DFT results

When the (10-11) surface of Fe3GaGe2 (space group P6/mmm) (ending in half a plane of Fe over Ge) is calculated with r²SCAN, the workfunction is 4.3 eV.
We ran r²SCAN on the (001) surface of MnCo4Ga5 (space group P4/mmm) (ending in half a plane of Mn over Ga) and found that its workfunction is 4.0 eV.
When the BW₃(0 1 0) surface (space group No. 63) (outermost layer B, subsurface 2 W) is calculated with r²SCAN, the workfunction is 4.7 eV.
We ran r²SCAN on the Ag₃AuSr₂(2 0 1̄) surface (space group No. 8) (outermost layer SrAg, subsurface Ag) and found that its workfunction is 2.7 eV.
We ran r²SCAN on the O₆Sc₄Sr(1 3 0) surface (space group No. 63) (outermost layer Sr, subsurface a half-occupied layer of O and 2 O) and found that its workfunction is 2.6 eV.
When the (110) surface of ScAu4 (space group I4/m) (ending in Au over Au and Sc) is calculated with r²SCAN, the workfunction is 4.8 eV.
When the (110) surface of Cr2GeS4 (space group Fd-3m) (ending in CrGeS2 over S) is calculated with r²SCAN, the workfunction is 4.6 eV.
When the AlNZr₃(1 3 0) surface (space group No. 63) (outermost layer Al, subsurface 3 Zr) is calculated with r²SCAN, the workfunction is 3.7 eV.